First-principles data

Bi4GaIn3 [P-4m2]
functional: PBEsol
minimum optical phonon frequency ω_min at the Γ point (imaginary modes negative): 19.18 cm^-1